Computed values

[DFT (r2SCAN)] Ti₆RuCo₃Cu₂ in P4mm, Fe at the Ru position (Fe_Ru), substitution level 1/4 (remark: doubtful: two programs disagree under PBEsol): total magnetic moment per cell = 3.991 μB